Computed values

* elementary step CH4* → CH3* + H* on the Si-terminated (210) surface of HfSi (cell with b < c < a): rev-vdW-DF2 (remark: this method missed its lab check) barrier height from the adsorbed reactant to the transition state 1.11 eV, E_TS relative to the gas-phase reactant 0.81 eV
* BHOC(CF3)(CHC(CF3)(O))(a) → BOC(CF3)(CHC(CF3)(O))(a) + H(a) on iridium(211): RPBE//rev-vdW-DF2 barrier height from the adsorbed reactant to the transition state 0.33 eV
* RhCl(PF3)2(a) → Rh(PF3)2(a) + Cl(a) on the Rh(111) surface with a preadsorbed hydrogen density of 5.1 atoms/nm², slab cell with a surface area of 1.57 nm²: r²SCAN+rVV10//rev-vdW-DF2 (remark: the same calculation in rev-vdW-DF2 missed its lab check on clean surfaces' barriers; it may split as it lands; the slab's lower magnetic state isn't used) barrier height from the adsorbed reactant to the transition state 0.25 eV
* CHCNC* fragmentation step giving CHC* + CN* on an IrAl(110) slab with an Al/Ir mixed termination: optB88-vdW//rev-vdW-DF2 (remark: the same calculation in rev-vdW-DF2 missed its lab check) barrier height from the adsorbed reactant to the transition state 0.25 eV
* Ta(CH3)2Cl* → Ta(CH3)2* + Cl* on the Al-terminated Al3Ta(110) surface: rev-vdW-DF2 (remark: this method missed its lab check) barrier height from the adsorbed reactant to the transition state 0.52 eV
* the reaction SiO* → O* + Si* on Ru(0001): RPBE//rev-vdW-DF2 barrier height from the adsorbed reactant to the transition state 0.70 eV, E_TS relative to the gas-phase reactant -1.44 eV
* Ni(PF3)3* fragmentation step giving Ni(PF3)2* + PF3* on a NiAl(110) slab with an Al/Ni mixed termination: RPBE//rev-vdW-DF2 (remark: an earlier saddle may be higher) barrier height from the adsorbed reactant to the transition state 0.23 eV
* the reaction MoH2(Cp)* → MoH(Cp)* + H* on Si-terminated hexagonal MoSi2(10-11): RPBE//rev-vdW-DF2 barrier height from the adsorbed reactant to the transition state 0.26 eV
* Mo(CH3C(CH2)(CH3)N)((CH3)3CN)* → Mo((CH3)3CN)* + CH3C(CH2)(CH3)N* on the Mo(321) surface: rev-vdW-DF2 (remark: this method missed its lab check) barrier height from the adsorbed reactant to the transition state 1.45 eV
* dissociation of adsorbed MoNI2 into adsorbed MoI2 and N on Mo/N-terminated β-Mo2N(001): RPBE//rev-vdW-DF2 (remark: only an estimate, as no saddle converged) barrier height from the adsorbed reactant to the transition state 1.17 eV
* the reaction CH3NH2* → CH3NH* + H* on Si-terminated CoSi2(111): RPBE//rev-vdW-DF2 barrier height from the adsorbed reactant to the transition state 1.02 eV, E_TS relative to the gas-phase reactant 0.44 eV
* dissociation of adsorbed SiBrI into adsorbed SiBr and adsorbed I on the Si-terminated (021) surface of C49-TiSi2 (indexed with a < c < b): optB88-vdW//rev-vdW-DF2 (remark: the same calculation in rev-vdW-DF2 missed its lab check; the saddle has no imaginary mode on a rigid slab) barrier height from the adsorbed reactant to the transition state 0.00 eV